DFT results

dielectric-dependent r2SCAN hybrid on r2SCAN geometries predicts that Hf on Si's site at the perfect 60° dislocation in Si (Fd-3m) (Burgers vector 1/2⟨110⟩, line along ⟨110⟩, glide plane (111), core structure: glide set, with a 5/7 ring and its core atoms paired along the line, one defect per 15.4 Å of line) (remark: the same calculation in r2SCAN missed its lab check) has a binding energy to the dislocation (positive if they attract, charge 0) of 1.49 eV. dielectric-dependent r2SCAN hybrid on r2SCAN geometries predicts that Fe on Si's site at the C core of the basal 90° Shockley partial in SiC (P63mc) (4H polytype, Burgers vector 1/3⟨1-100⟩, line along ⟨11-20⟩, glide plane (0001), core structure: glide set, with the double-period reconstruction, one defect per 12.3 Å of line) (remark: the same calculation in r2SCAN missed its lab check in Si) has a binding energy to the dislocation (positive if they attract, Fermi level at mid-gap, charge 0 at the core and -1 in the bulk) of 0.65 eV. DFT (r2SCAN) predicts that Ge on P's site at the In core of the 30° Shockley partial in indium phosphide (F-43m) (Burgers vector 1/6⟨112⟩, line along ⟨110⟩, glide plane (111), core structure: glide set, with its core atoms paired along the line, one defect per 16.7 Å of line) (remark: this method missed its lab check in Si; includes the potential of a charged line, which depends on the cell) has a binding energy to the dislocation (positive if they attract, Fermi level 65% of the way up the gap, charge +1 at the core and -1 in the bulk) of 0.47 eV, a binding energy to the dislocation (positive if they attract, charge +1) of 1.72 eV and a binding energy to the dislocation (positive if they attract, charge -1) of 0.19 eV. HSE06 on r2SCAN geometries predicts that interstitial O at the Ga core of the Frank partial of vacancy type in gallium arsenide (F-43m) (b = 1/3⟨111⟩, ξ = ⟨110⟩, SF plane (111), best core geometry from the search, supercell length 16.0 Å per defect along the line) (remark: the same calculation in r2SCAN missed its lab check in Si) has a binding energy to the dislocation (positive if they attract, charge 0) of 1.40 eV and a binding energy to the dislocation (positive if they attract, charge -2) of 2.05 eV.